| compound | symmetry | case | theory | remark | result |
|---|---|---|---|---|---|
| CaGeTe2 | Fd-3m | - | r²SCAN | - | onset of strong absorption (10 per μm) 2.098 eV; reflectance at 589 nm 45.27 %; refractive index at 589 nm 5.064; refractive index at 193 nm 0.634; extinction coefficient at 193 nm 1.654 |
| rhombohedral Sc2NAs | R-3m | - | r²SCAN | - | density of states within about 0.2 eV of the Fermi level 0.218 states/eV per atom; mean Fermi velocity 5.717 10⁵ m/s; shear modulus (Hill average) 68.87 GPa; Young's modulus (Hill average) 176.5 GPa; elastic constant C11 192.8 GPa; elastic constant C12 103.0 GPa |
| C4H7BrAtNS2 | Cc | - | HSE06 | - | density 2.534 g/cm³; mean distance to the nearest neighbour 1.401 Å; lattice constant a 17.01 Å; lattice constant b 6.029 Å; lattice constant c 13.50 Å; β of the conventional cell 126.8 ° |
| monoclinic SrPtP6 | C2/m | - | GGA-PBEsol | - | volume 20.8 Å³ per atom |
| Cu5O8 | F-43m | - | r2SCAN+rVV10 | doubtful | density of states within about 0.4 eV of the Fermi level 0.492 states/eV per atom; spin polarisation near the Fermi level 88.16 %; largest spin moment on one atom 0.739 μB |
| rhombohedral Zr5Al2C3 | R-3m | - | MS1 | doubtful: it includes the strain energy of another functional's geometry | formation energy -0.78 eV per atom |
| monoclinic Na2SnSeTe | P21/m | - | mTASK | - | theoretical smallest direct gap 1.884 eV |
| monoclinic ordered ZnSe0.25Te0.5S0.25 | Cm | - | optB88-vdW | - | hole mass (harmonic mean over directions) 0.264 m_e |
| monoclinic Au8InSn2 | C2/m | under biaxial strain of -0.75% in the (001) plane | GGA-PBEsol | - | volume 18.5 Å³ per atom |
| Rh2Pt4In7Sn | Pm | +1.6% uniaxial strain along [100], other dimensions held | r²SCAN | - | density of states within about 0.4 eV of the Fermi level 0.486 states/eV per atom; energy relative to the unstrained cell 2.031 meV/atom; uniaxial stress, positive in tension 1.916 GPa |
| rhombohedral Bi8Te3 | R-3m | uniaxially strained by -1% along [0001] | SCAN+rVV10 | - | volume 33.9 Å³ per atom |
| monoclinic Ni4Sn3Sb | Cm | - | LDA | - | theoretical band gap 0.00 eV |